| crystal | space group | case | theory | result |
|---|---|---|---|---|
| zirconium niobium carbide ZrNb3C4 | No. 166 | - | MS2 | density of states within about 0.4 eV of the Fermi energy 0.328 states/eV per atom |
| BiSbAs2 | No. 6 | - | HSE06 hybrid DFT | density of states within about 0.4 eV of the Fermi energy 0.102 states/eV per atom |
| cesium rubidium bismuth fluoride CsRb2BiF6 | No. 146 | neutral Vac_F defect (site 1 of 2), 40-atom cell, from the pure elements | SevenNet-l3i5 (machine-learned potential) | formation energy 4.2 eV |
| Hf2Zr2CoRuSi4 | Cm | - | DFT (PBEsol) | average volume per atom 16 Å3/atom |